Simulation summary

Calculations on HfPdAl (P6̄2m) with r2SCAN yield a magnetization M of 0.00 μB per atom. Calculations on C₄H₆S₄ (P1̄) with r2SCAN+rVV10 yield a volume of 12.8 Å3/atom.